## BaFe(SeO$_{4}$)$_{2}$ (space group P$\bar{1}$, #2)
r²SCAN+U results
magnetization M: 0.33 μB/atom

## Hg$_{2}$TcF$_{6}$ (space group P$\bar{1}$, #2)
r2SCAN results
magnetization M: 0.00 μB/atom